Simulation summary

rev-vdW-DF2 run on elementary step SiH3Cl* → SiH2Cl* + H* on the F-precovered (5.1 per nm²) Si-terminated PtSi(011) surface, axes b < a < c, periodic surface cell of 1.58 square nanometres finished: Si-H distance in the transition state (breaking bond) = 1.82 Å, magnitude of the transition state's imaginary frequency (rigid slab) = 113 cm-1, net Bader charge on the adsorbate in the transition state = 0.28 e, zero-point correction to the forward barrier = -0.03 eV
rev-vdW-DF2 run on reaction SiH* → H* + Si* on Si-terminated Mo3Si(110) precovered with 4.4 Cl per nm², periodic surface cell of 1.35 square nanometres finished: Si-H distance in the transition state (breaking bond) = 2.33 Å, magnitude of the transition state's imaginary frequency (rigid slab) = 545 cm-1, net Bader charge on the adsorbate in the transition state = -0.26 e, zero-point correction to the forward barrier = -0.07 eV
rev-vdW-DF2 run on formation of SiH2Cl* and H* from SiH3Cl* on the Co/Si-terminated CoSi(100) slab with CH2CHCH2 preadsorbed at a surface density of 3.4 nm⁻², periodic surface cell of 1.17 square nanometres (remark: the layer rearranges into a higher form than its reference, and a lower one may exist) finished: Si-H distance in the transition state (breaking bond) = 2.59 Å, magnitude of the transition state's imaginary frequency (rigid slab) = 435 cm-1, net Bader charge on the adsorbate in the transition state = -0.33 e, zero-point correction to the forward barrier = -0.06 eV
rev-vdW-DF2 run on fragmentation of adsorbed SiH4 into adsorbed SiH3 and one hydrogen adatom on the Si-terminated (112) face of tetragonal WSi2 with silicon predeposited at an areal density of 14.5 atoms/nm², periodic surface cell of 1.24 square nanometres (remark: the surface itself rearranges; the layer rearranges into a lower form than its reference; the search may have missed a lower arrangement of the layer) finished: Si-H distance in the transition state (breaking bond) = 1.70 Å, magnitude of the transition state's imaginary frequency (rigid slab) = 189 cm-1, net Bader charge on the adsorbate in the transition state = -0.24 e, zero-point correction to the forward barrier = -0.05 eV